DFT results

With r2SCAN meta-GGA, we obtain for Ca2MgAsN (space group P4/mmm) a field gradient Vzz (Ca) of -8.25 ×10²¹ V/m², a field gradient's asymmetry (Ca) of 0.13, a quadrupole coupling size (Ca) of 8.14 MHz, a highest NQR line (Ca) of 1.74 MHz, a field gradient Vzz (Mg) of -5.89 ×10²¹ V/m² and a field gradient's asymmetry (Mg) of 0.00.
With r2SCAN meta-GGA, we obtain for Hf5Ge3 (space group P63/mcm) a field gradient Vzz (Ge) of 6.89 ×10²¹ V/m², a field gradient's asymmetry (Ge) of 0.65, a quadrupole coupling size (Ge) of 32.7 MHz and a highest NQR line (Ge) of 5.25 MHz.